[Pb(NH₃)₃(H₂O)₂]2+ in water, roughly square pyramidal, singlet by B3LYP-D4/C-PCM with no outer waters → shortest bond length from Pb to ammonia 2.475 Å, longest bond length from Pb to ammonia 2.534 Å, bond length from Pb to water 2.815 Å